- Cr3MnAs4 (P2/m): GGA-PBEsol formation energy -0.17 eV/atom
- Al₂Se₃ (R3, No. 146): PBEsol+D3(BJ) calculated band gap Eg 1.29 eV; vs experiment: Al2Se3 (α): band gap 3.1 eV